Calculations on amorphous Te39Sb36Se25 with r²SCAN+rVV10 (remark: a learned potential made the glass; this method failed its lab check; its conductivities tend to be low) yield a Allen-Feldman thermal conductivity at 300 K of 0.166 W/(m K) and a thermal diffusivity at 300 K of 0.138 mm²/s. With r²SCAN+rVV10, we obtain for amorphous ZrO2-Y2O3 (molar ratio 78:22) (remark: a learned potential made the glass; this method failed its lab check; its conductivities tend to be low) a Allen-Feldman thermal conductivity at 300 K of 1.02 W/(m K) and a thermal diffusivity at 300 K of 0.409 mm²/s. Calculations on amorphous ZnO-SnO2-Ga2O3 (molar ratio 57:31.3:11.7) with r²SCAN+rVV10 (remark: a learned potential made the glass; this method failed its lab check; its conductivities tend to be low) yield a Allen-Feldman thermal conductivity at 300 K of 0.816 W/(m K) and a thermal diffusivity at 300 K of 0.310 mm²/s. With r²SCAN+rVV10, we obtain for amorphous In54Ga37Hf9 oxide (remark: a learned potential made the glass; this method failed its lab check; its conductivities tend to be low) a Allen-Feldman thermal conductivity at 300 K of 0.797 W/(m K) and a thermal diffusivity at 300 K of 0.316 mm²/s. With r²SCAN+rVV10, we obtain for amorphous ZrO2-Al2O3-Ta2O5 (molar ratio 69.3:23.5:7.2) (remark: a learned potential made the glass; this method failed its lab check; its conductivities tend to be low) a Allen-Feldman thermal conductivity at 300 K of 0.999 W/(m K) and a thermal diffusivity at 300 K of 0.405 mm²/s. With r²SCAN+rVV10, we obtain for amorphous Al16.67O66.67P16.67 (remark: a learned potential made the glass; this method failed its lab check; its conductivities tend to be low) a Allen-Feldman thermal conductivity at 300 K of 0.817 W/(m K) and a thermal diffusivity at 300 K of 0.442 mm²/s. With r²SCAN+rVV10, we obtain for amorphous GeO2-TeO2 (46 mol% GeO2, balance TeO2) (remark: a learned potential made the glass; this method failed its lab check; its conductivities tend to be low) a Allen-Feldman thermal conductivity at 300 K of 0.508 W/(m K) and a thermal diffusivity at 300 K of 0.246 mm²/s. Calculations on amorphous La2O3-doped HfO2 (4.7 mol% La2O3) with r²SCAN+rVV10 (remark: a learned potential made the glass; this method failed its lab check; its conductivities tend to be low) yield a Allen-Feldman thermal conductivity at 300 K of 0.835 W/(m K) and a thermal diffusivity at 300 K of 0.333 mm²/s. Calculations on amorphous ZrO2-TiO2-Bi2O3 (molar ratio 55.6:33.3:11.1) with r²SCAN+rVV10 (remark: a learned potential made the glass; this method failed its lab check; its conductivities tend to be low) yield a Allen-Feldman thermal conductivity at 300 K of 0.894 W/(m K) and a thermal diffusivity at 300 K of 0.364 mm²/s. With r²SCAN+rVV10, we obtain for amorphous HfO2-SiO2-Ta2O5 (molar ratio 57.6:37.7:4.7) (remark: a learned potential made the glass; this method failed its lab check; its conductivities tend to be low) a Allen-Feldman thermal conductivity at 300 K of 0.599 W/(m K) and a thermal diffusivity at 300 K of 0.281 mm²/s. With r²SCAN+rVV10, we obtain for amorphous Se65Ge30As5 (remark: a learned potential made the glass; this method failed its lab check; its conductivities tend to be low) a Allen-Feldman thermal conductivity at 300 K of 0.156 W/(m K) and a thermal diffusivity at 300 K of 0.123 mm²/s. Calculations on amorphous Ta2O5-ZrO2 (molar ratio 42.9:57.1) with r²SCAN+rVV10 (remark: a learned potential made the glass; this method failed its lab check; its conductivities tend to be low) yield a Allen-Feldman thermal conductivity at 300 K of 0.787 W/(m K) and a thermal diffusivity at 300 K of 0.343 mm²/s.